Calculated properties

Ca2P2Sr (P-3m1, no. 164) | r2SCAN+rVV10 | shear modulus G 25.6 GPa | Young's modulus 64.6 GPa | Poisson's coefficient ν 0.26 | D_calc 2.69 g/cm3 | bulk modulus 43.6 GPa | universal anisotropy index A^U 0.84
B4PdY (I4/mmm, no. 139) | r2SCAN meta-GGA | shear modulus G 116 GPa | Young's modulus 290 GPa | Poisson's coefficient ν 0.25 | D_calc 6.00 g/cm3 | bulk modulus 191 GPa | universal anisotropy index A^U 0.33
olivine-type EuGeNaO4 | r2SCAN meta-GGA | shear modulus G 40.7 GPa | Young's modulus 106 GPa | Poisson's coefficient ν 0.30 | D_calc 5.16 g/cm3 | bulk modulus 88.5 GPa | universal anisotropy index A^U 0.03
C11H9NO2 (P-1, no. 2) | r2SCAN+rVV10 | shear modulus G 4.6 GPa | Young's modulus 12.3 GPa | Poisson's coefficient ν 0.35 | D_calc 1.48 g/cm3 | bulk modulus 12.5 GPa | universal anisotropy index A^U 10
DyBCO (Ba2Cu3DyO7) | r2SCAN meta-GGA | shear modulus G 66.1 GPa | Young's modulus 169 GPa | Poisson's coefficient ν 0.28 | D_calc 7.16 g/cm3 | bulk modulus 121 GPa | universal anisotropy index A^U 0.49
AuCa4In3 (P4/mmm, no. 123) | r2SCAN meta-GGA | shear modulus G 22.0 GPa | Young's modulus 56.3 GPa | Poisson's coefficient ν 0.28 | D_calc 5.40 g/cm3 | bulk modulus 41.9 GPa | universal anisotropy index A^U 2.2
C5H11CoNO7S (P21) | r2SCAN+rVV10 | shear modulus G 11.3 GPa | Young's modulus 29.7 GPa | Poisson's coefficient ν 0.32 | D_calc 2.06 g/cm3 | bulk modulus 26.6 GPa | universal anisotropy index A^U 1.1
Ge2NiRh4 (R-3m, no. 166) | r2SCAN meta-GGA | shear modulus G 86.3 GPa | Young's modulus 227 GPa | Poisson's coefficient ν 0.32 | D_calc 10.3 g/cm3 | bulk modulus 208 GPa | universal anisotropy index A^U 0.04